First-principles data

DFT (r2SCAN) run on Mo1 S3 Te1 W1, sheet, strained +1.6% along both in-plane axes finished: nearest-neighbor distance averaged over all atoms = 2.467 Å, separation of the outermost nuclei along the surface normal = 3.452 Å, minimum distance from S to its nearest neighbors = 2.406 Å, d_max from S to its first coordination shell = 2.442 Å
HSE06+D3 run on orthorhombic Br1 I5 Ti2 (Amm2), +3% biaxial strain in (001), no Poisson relaxation finished: nearest-neighbor distance averaged over all atoms = 2.694 Å, minimum distance from Br to its nearest neighbors = 2.520 Å, d_max from Br to its first coordination shell = 2.520 Å